Calculated properties

With VASP (PBEsol with hybrid band edges), we obtain for 4H-SiC:Al ([Al] = 10^18.7 cm⁻³, growth temperature 1700 °C, anion share 1) a common logarithm of the number of holes per cubic centimeter of 16.39, a log10(compensating charge concentration [cm^-3]) of 14.65 and a supersaturation in energy terms of -0.650 eV.